First-principles data

coincidence interface of Cu(111) with Ru(0001), matched at 13:12 surface cells, rotated by 16.1°, Ru strained by -2.7% and -2.7% by RPBE (remark: the same calculation in r2SCAN missed its lab check; an idealized interface) => interfacial work of adhesion 2.55 J m⁻²